Computed values

Formula; Space group; System; Functional; Volume per atom [Å^3/atom]
rhombohedral Te2As2S; R-3m; at 1 GPa; r2SCAN+D3(BJ); 25
Rh3Pd3Zn3InGa2; Cmm2; at 2 GPa; HSEsol; 14
RaMgBiH; P3m1; -; GGA-PBEsol; 27
tetragonal ScAsTe; P4/nmm; -; BEEF-vdW; 23